{"formula": "NaRhF₆", "sg": "I-4m2, tetragonal", "xc": "r2SCAN", "mass density [g/cm3]": 3.40, "energy above the convex hull of competing phases [meV per atom]": 61, "cohesive energy [eV atom⁻¹]": 3.41}
{"formula": "TiMo₄RuAs₄", "sg": "P4/m, tetragonal", "xc": "r2SCAN", "mass density [g/cm3]": 8.76, "cohesive energy [eV atom⁻¹]": 4.75, "electronic DOS g(EF) [per eV per atom]": 0.68}
{"formula": "U₂Si", "sg": "C2/m, monoclinic", "case": "ISPIN = 1", "xc": "r2SCAN", "mass density [g/cm3]": 14.38, "cohesive energy [eV atom⁻¹]": 5.46, "electronic DOS g(EF) [per eV per atom]": 1.817}
{"formula": "RaMg₂Cl₆", "sg": "P-31m, trigonal", "xc": "r2SCAN+rVV10", "mass density [g/cm3]": 3.23, "energy above the convex hull of competing phases [meV per atom]": 37, "cohesive energy [eV atom⁻¹]": 3.90}
{"formula": "epsilon-TiO", "xc": "PBE", "mass density [g/cm3]": 5.08, "energy above the convex hull of competing phases [meV per atom]": -79, "cohesive energy [eV atom⁻¹]": 6.76, "electronic DOS g(EF) [per eV per atom]": 0.12, "measured": "TiO (cubic, Fm-3m): density = 4.93 g/cm³, cohesive energy = 6.4335 eV per atom (0 K)"}
{"formula": "Tl₇Fe₂O₂Cl₈", "sg": "P4/mmm, tetragonal", "xc": "r2SCAN", "mass density [g/cm3]": 6.39, "energy above the convex hull of competing phases [meV per atom]": 68, "cohesive energy [eV atom⁻¹]": 3.30}
{"formula": "NdHO", "sg": "P-62m, hexagonal", "xc": "r2SCAN", "mass density [g/cm3]": 7.34, "energy above the convex hull of competing phases [meV per atom]": -62}
{"formula": "Ta₂IrB₃", "sg": "Cmcm, orthorhombic", "xc": "PBE", "mass density [g/cm3]": 14.88, "energy above the convex hull of competing phases [meV per atom]": 44, "cohesive energy [eV atom⁻¹]": 7.70, "electronic DOS g(EF) [per eV per atom]": 0.42}